| compound | space group | theory | states at the Fermi level [per eV per atom] |
|---|---|---|---|
| Y4Au3Zn | Pmm2 | r2SCAN | 0.84 |
| Nb5ZnSn3 | P63/mcm | r2SCAN | 0.63 |